Computed values

When a bilayer of GaSe-type GaInSe2 (Se-Ga-In-Se from the bottom) on SnSe2 in AbC AccA stacking (site letters run upward, cations lowercase and anions uppercase, layers constrained to equal in-plane lattice constants) is calculated with HSE06-D3(BJ) on r²SCAN+rVV10 geometries (remark: not checked against measurements), the electrostatic potential step (vacuum above minus below) is -220.8 mV.

When a bilayer of GaSe-type GaInS2 (S-Ga-In-S from the bottom) on SnSe2 in AbC BaaB stacking (sites lettered from the bottom, anions in capitals, strained to a common lattice) is calculated with HSE06-D3(BJ) on r²SCAN+rVV10 geometries (remark: not checked against measurements), the electrostatic potential step (vacuum above minus below) is -375.4 mV.

When a SnSe2-supported ZrSSe layer (S-Zr-Se upward) in AbC AcB registry (site letters run upward, cations lowercase and anions uppercase, layers constrained to equal in-plane lattice constants) is calculated with HSE06-D3(BJ) on r²SCAN+rVV10 geometries (remark: not checked against measurements), the electrostatic potential step (vacuum above minus below) is -85.6 mV.

When a bilayer of GaSe-type Ga2SeTe (Te-Ga-Ga-Se from the bottom) on SnSe2 in AbC CbbC stacking (site letters run upward, cations lowercase and anions uppercase, layers constrained to equal in-plane lattice constants) is calculated with HSE06-D3(BJ) on r²SCAN+rVV10 geometries (remark: not checked against measurements), the electrostatic potential step (vacuum above minus below) is -282.6 mV.

When a bilayer of SnSSe (S-Sn-Se from the bottom) in AbC BcA stacking (stacking listed bottom to top, anions in uppercase) is calculated with HSE06-D3(BJ) on r²SCAN+rVV10 geometries (remark: not checked against measurements), the electrostatic potential step (vacuum above minus below) is 614.7 mV.

When a ZrS2-supported ZrSSe layer (Se-Zr-S upward) in AbC CaB registry (site letters run upward, cations lowercase and anions uppercase, layers constrained to equal in-plane lattice constants) is calculated with optB86b-vdW (remark: not checked against measurements), the electrostatic potential step (vacuum above minus below) is 63.3 mV.

We ran HSE06-D3(BJ) on r²SCAN+rVV10 geometries on a bilayer of ZrSSe (Se-Zr-S from the bottom) on ZrSe2 in AbC CaB stacking (sites lettered from the bottom, anions in capitals, strained to a common lattice) (remark: not checked against measurements) and found that its electrostatic potential step (vacuum above minus below) is 86.2 mV.

We ran rev-vdW-DF2 on a stack of α-In2Se3 (fourfold side up), α-In2Se3 (fourfold side down) and α-In2Se3 (fourfold side down) (bottom to top) in AcBbA CaAbC BcCaB stacking (stacking listed bottom to top, anions in uppercase) (remark: not checked against measurements; rough, as the gap is nearly or fully closed) and found that its electrostatic potential step (vacuum above minus below) is -572.1 mV and its out-of-plane 2D polarization (positive upward) is -5.065 pC/m.

When a HfSSe (S-Hf-Se from the bottom) on ZrS2 bilayer in AbC BcA stacking (site letters run upward, cations lowercase and anions uppercase, layers constrained to equal in-plane lattice constants) is calculated with HSE06-D3(BJ) on r²SCAN+rVV10 geometries (remark: not checked against measurements), the electrostatic potential step (vacuum above minus below) is -36.9 mV.

We ran optB86b-vdW on a bilayer of ZrSSe (S-Zr-Se from the bottom) in AbC CaB stacking (sites lettered from the bottom, anions in capitals) (remark: not checked against measurements) and found that its electrostatic potential step (vacuum above minus below) is -97.0 mV.

When GaS multilayer (N = 4) with stacking sequence (AbbA)(BccB)(AbbA)(BaaB) (stacking listed bottom to top, anions in uppercase) is calculated with HSE06-D3(BJ) on r²SCAN+rVV10 geometries (remark: not checked against measurements), the electrostatic potential step (vacuum above minus below) is 0.5 mV and the out-of-plane 2D polarization (positive upward) is 0.004 pC/m.

We ran rev-vdW-DF2 on a SnS2-supported SnSSe layer (S-Sn-Se upward) in AbC BaC registry (site letters run upward, cations lowercase and anions uppercase, layers constrained to equal in-plane lattice constants) (remark: not checked against measurements) and found that its electrostatic potential step (vacuum above minus below) is 301.2 mV, its interlayer shear mode of rigid layers is 20.4 cm-1 and its interlayer breathing mode of rigid layers is 31.2 cm-1.

We ran HSE06-D3(BJ) on r²SCAN+rVV10 geometries on a bilayer of HfSSe (S-Hf-Se from the bottom) on HfS2 midway between AbC AbC and AbC BcA stacking (sites lettered from the bottom, anions in capitals, strained to a common lattice) (remark: not checked against measurements) and found that its electrostatic potential step (vacuum above minus below) is -29.5 mV.

We ran rev-vdW-DF2 on a bilayer of SnSSe (Se-Sn-S from the bottom) on ZrS2 in AbC CbA stacking (sites lettered from the bottom, anions in capitals, strained to a common lattice) (remark: not checked against measurements) and found that its electrostatic potential step (vacuum above minus below) is -221.1 mV.

We ran HSE06-D3(BJ) on r²SCAN+rVV10 geometries on a parallel bilayer of GaSe-type GaTe in AbbA BccB stacking (stacking listed bottom to top, anions in uppercase) (remark: not checked against measurements) and found that its electrostatic potential step (vacuum above minus below) is -37.4 mV.

When a bilayer of GaSe-type Ga2SSe (Se-Ga-Ga-S from the bottom) on GaS in AbbA AbbA stacking (site letters run upward, cations lowercase and anions uppercase, layers constrained to equal in-plane lattice constants) is calculated with rev-vdW-DF2 (remark: not checked against measurements), the electrostatic potential step (vacuum above minus below) is -268.9 mV.

When an antiparallel bilayer of H-WTe2 on ZrS2 in AbC AcA stacking (sites lettered from the bottom, anions in capitals, strained to a common lattice) is calculated with rev-vdW-DF2 (remark: not checked against measurements; rough, as the gap is nearly or fully closed), the electrostatic potential step (vacuum above minus below) is 550.0 mV, the interlayer shear mode of rigid layers is 19.3 cm-1 and the interlayer breathing mode of rigid layers is 35.1 cm-1.

When a parallel heterobilayer of CdCl2 on SnSe2 in the AbC CaB stacking (site letters run upward, cations lowercase and anions uppercase, layers constrained to equal in-plane lattice constants) is calculated with optB86b-vdW (remark: not checked against measurements), the electrostatic potential step (vacuum above minus below) is 49.4 mV.

When 5L MoSe2 with AbA/CaC/BcB/CaC/AbA stacking (stacking listed bottom to top, anions in uppercase) is calculated with HSE06-D3(BJ) on r²SCAN+rVV10 geometries (remark: not checked against measurements), the electrostatic potential step (vacuum above minus below) is 0.0 mV and the out-of-plane 2D polarization (positive upward) is 0.000 pC/m.

We ran HSE06-D3(BJ) on r²SCAN+rVV10 geometries on AbA BcB-stacked Janus bilayer MoSSe (S-Mo-Se/Se-Mo-S) (ε_biaxial = +4%, registry given bottom first, anions in caps) (remark: not checked against measurements) and found that its electrostatic potential step (vacuum above minus below) is -48.3 mV.

We ran rev-vdW-DF2 on two-layer CdI2 with antiparallel alignment and atomic planes ordered AbC AcB from bottom to top (stacking listed bottom to top, anions in uppercase) (remark: not checked against measurements) and found that its electrostatic potential step (vacuum above minus below) is 8.1 mV, its interlayer shear mode of rigid layers is 11.9 cm-1, its interlayer breathing mode of rigid layers is 22.5 cm-1 and its mean electrostatic potential at the upper layer's atoms minus the lower's is 9.4 mV.

When a bilayer of GaSe-type GaInS2 (S-In-Ga-S from the bottom) on ZrS2 midway between AbC AccA and AbC BaaB stacking (site letters run upward, cations lowercase and anions uppercase, layers constrained to equal in-plane lattice constants) is calculated with HSE06-D3(BJ) on r²SCAN+rVV10 geometries (remark: not checked against measurements), the electrostatic potential step (vacuum above minus below) is 433.4 mV.

We ran HSE06-D3(BJ) on r²SCAN+rVV10 geometries on a bilayer of WSiGeN4 (N-Ge-N-W-N-Si-N from the bottom) on WSi2N4 in AbBcBbA BcCaCcB stacking (sites lettered from the bottom, anions in capitals, strained to a common lattice) (remark: not checked against measurements) and found that its electrostatic potential step (vacuum above minus below) is 695.1 mV.